reaction CH₃NC(CH₃)NCH₂* + O* → CH₃NC(CH₃)NCH* + OH* on the Rh(111) surface; optB88-vdW//rev-vdW-DF2 (remark: the same calculation in rev-vdW-DF2 missed its lab check); E_TS − E_IS, with the reactants adsorbed separately as the initial state 1.44 eV
step from cyclo[C(C(C)(CH₃))CHCHC(CH)CHCH]* and O* (initial state) to cyclo[C(C(C)(CH₃))CHCHC(C)CHCH]* and OH* (final state) on the Ru(101̄1) facet; optB88-vdW//rev-vdW-DF2 (remark: the same calculation in rev-vdW-DF2 missed its lab check); E_TS − E_IS, with the reactants adsorbed separately as the initial state 1.27 eV
reaction CHC(O)CC(C)O* + O* → CC(O)CC(C)O* + OH* on the Mo(321) surface; rev-vdW-DF2 (remark: this method missed its lab check); E_TS − E_IS, with the reactants adsorbed separately as the initial state 1.64 eV
reaction TaI₅* + AlCl₂* → TaI₄* + AlCl₂I* on the Al-terminated Al₃Ta(110) surface; rev-vdW-DF2 (remark: this method missed its lab check; a lower minimum lies just before the saddle; the top lies below the separated reactants or products); E_TS − E_IS, with the reactants adsorbed separately as the initial state -0.16 eV
reaction MoI₄* + SiH₃* → MoI₃* + SiH₃I* on the Si-terminated Mo₃Si(110) surface; rev-vdW-DF2 (remark: this method missed its lab check; a lower minimum lies just before the saddle; only an estimate, as no saddle converged); E_TS − E_IS, with the reactants adsorbed separately as the initial state 1.09 eV
reaction MoCl4* + SiH3* → MoCl3* + SiH3Cl* on Si-terminated hexagonal MoSi2(10-11); optB88-vdW//rev-vdW-DF2 (remark: the same calculation in rev-vdW-DF2 missed its lab check; the surface itself rearranges; a much lower path may exist; further bonds break past the saddle); E_TS − E_IS, with the reactants adsorbed separately as the initial state 1.50 eV
reaction iPr-amd* + O* → CH3CH(CH3)NC(CH3)NC(CH3)CH3* + OH* on Cu(111), iPr-amd: N,N'-diisopropylacetamidinate; RPBE//rev-vdW-DF2; E_TS − E_IS, with the reactants adsorbed separately as the initial state 0.94 eV
PtSi(011) surface step from NH₂* + O* to NH* + OH* (terminating layer Si, crystal axes b < a < c); rev-vdW-DF2 (remark: this method missed its lab check; the surface itself rearranges); E_TS − E_IS, with the reactants adsorbed separately as the initial state 0.44 eV
the reaction ZrCp2* + H* → Zr(Cp)* + CpH* on Si-terminated ZrSi2(021) (axes c < a < b); rev-vdW-DF2 (remark: this method missed its lab check; the path may rise further; only an estimate, as no saddle converged); E_TS − E_IS, with the reactants adsorbed separately as the initial state 1.87 eV
reaction TiF₄* + AlI₂* → AlFI₂* + TiF₃* on the Al-terminated Al₃Ti(110) surface; rev-vdW-DF2 (remark: this method missed its lab check); E_TS − E_IS, with the reactants adsorbed separately as the initial state 0.66 eV
the reaction IrF6* + Si* → IrF5* + SiF* on Ir(211); RPBE//rev-vdW-DF2; E_TS − E_IS, with the reactants adsorbed separately as the initial state 0.50 eV
reaction SiN(CH3)2* + H* → HN(CH3)2* + Si* on Si-terminated TiSi(210) (axes b < c < a); r²SCAN+rVV10//rev-vdW-DF2 (remark: the same calculation in rev-vdW-DF2 missed its lab check; the saddle is only one stage's, and another may be higher; DFT didn't follow the whole path); E_TS − E_IS, with the reactants adsorbed separately as the initial state 1.21 eV
surface reaction IrCl(CO)₃* + AlH₂* ⟶ Ir(CO)₃* + AlH₂Cl* on the Al/Ir-terminated IrAl(110) slab; optB88-vdW//rev-vdW-DF2 (remark: the same calculation in rev-vdW-DF2 missed its lab check; a bond is so stretched that an adsorbate may be little more than its pieces; the barrier may be far too high, as the path may not begin at the reactant's lowest pose; only an estimate, as no saddle converged); E_TS − E_IS, with the reactants adsorbed separately as the initial state 0.75 eV
reaction SiH4* + Cl* → SiH3* + HCl* on Si-terminated C54-TiSi2(111) precovered with 10.3 Cl per nm², 1.36 nm² cell; rev-vdW-DF2 (remark: this method missed its lab check on clean surfaces' barriers; the surface itself rearranges; the layer rearranges into a lower form than its reference; the layer has a lower arrangement that the search missed; the layer rearranges into a higher form than its reference, and a lower one may exist; may include a further rebuilding of the surface; a lower path may have been missed; only an estimate, as no saddle converged); E_TS − E_IS, with the reactants adsorbed separately as the initial state 2.32 eV
Langmuir–Hinshelwood step TiHCl₃* + H* → TiCl₃* + H₂* on the Al-terminated (110) face of γ-TiAl; RPBE//rev-vdW-DF2 (remark: the saddle is only one stage's, and another may be higher; DFT didn't follow the whole path); E_TS − E_IS, with the reactants adsorbed separately as the initial state 1.38 eV
reaction NbCl₅* + SiCl₃* → NbCl₄* + SiCl₄* on the Si-terminated NbSi₂(101̄2) surface; rev-vdW-DF2 (remark: this method missed its lab check; the surface itself rearranges; a much lower path may exist; further bonds break past the saddle); E_TS − E_IS, with the reactants adsorbed separately as the initial state 1.33 eV
the reaction CoCl2* + SiH3* → CoCl* + SiH3Cl* on Si-terminated CoSi2(111); optB88-vdW//rev-vdW-DF2 (remark: the same calculation in rev-vdW-DF2 missed its lab check; only an estimate, as no saddle converged; further bonds break past the saddle; the top lies below the separated reactants or products); E_TS − E_IS, with the reactants adsorbed separately as the initial state 0.55 eV
elementary reaction Ta(NH₂)Cl₂* + H* → Ta(NH₂)Cl* + HCl* on ε-TaN(101̄1) with N termination; RPBE//rev-vdW-DF2 (remark: a much lower path may exist; the saddle is mainly another motion than the bond's breaking; a reactant or product has no intact minimum); E_TS − E_IS, with the reactants adsorbed separately as the initial state 2.90 eV
surface reaction Al(CH₃)₂Cl* + ScCl₃* ⟶ Al(CH₃)₂Cl₂* + ScCl₂* on the Al/Sc-terminated Al₃Sc(111) slab; rev-vdW-DF2 (remark: this method missed its lab check; only an estimate, as no saddle converged); E_TS − E_IS, with the reactants adsorbed separately as the initial state 1.11 eV
reaction CHCHCHCHC* + O* → CHCHCCHC* + OH* on the Co(0001) surface; r²SCAN+rVV10//rev-vdW-DF2 (remark: the same calculation in rev-vdW-DF2 missed its lab check; its magnetic state may differ from rev-vdW-DF2's); E_TS − E_IS, with the reactants adsorbed separately as the initial state 1.19 eV
the reaction IrCl3* + H* → IrCl2* + HCl* on Si-terminated IrSi(011) (axes b < a < c); optB88-vdW//rev-vdW-DF2 (remark: the same calculation in rev-vdW-DF2 missed its lab check; a bond is so stretched that an adsorbate may be little more than its pieces; a lower path, on which other bonds change too, may exist); E_TS − E_IS, with the reactants adsorbed separately as the initial state 1.06 eV
reaction CH₂* + O* → CH* + OH* on the W(110) surface; RPBE//rev-vdW-DF2; E_TS − E_IS, with the reactants adsorbed separately as the initial state 1.21 eV